DFT results

Calculations on ordered W₁.₅Mo₀.₅Si (Fmm2, orthorhombic) (uniaxial [100] strain of -1%) with CHGNet 0.3.0 (machine-learned potential) yield an energy difference ΔE with respect to the unstrained lattice of 0.526 meV per atom and a stress along the uniaxial loading direction (positive for tension) of -1.113 GPa.